compound, space group, functional, remark, E_f [eV atom⁻¹]
Sc2SiSe, R-3m, MS-B86bl, doubtful: it includes the strain energy of another functional's geometry, -1.16
CaCuF5, C2/c, HSE06 hybrid DFT, not the ground state, -2.60
Fe2Pt2Pd5, "C2/m, No. 12", HSE06 hybrid DFT, doubtful: it includes the strain energy of another functional's geometry, -0.32
ordered Sn0.25Si0.75, "Cm, No. 8", HSE06 hybrid DFT, -, 0.20
PdPtAuZn, "I4/mmm, No. 139", GGA-PBEsol, -, -0.32
Sc4AuGa3, "P4/mmm, No. 123", HSE06 hybrid DFT, doubtful: it includes the strain energy of another functional's geometry, -0.69
K3ScF6, "C2/m, No. 12", r2SCAN meta-GGA, -, -3.56
half-Heusler VRuSb, "F-43m, No. 216", r2SCAN meta-GGA, -, -0.32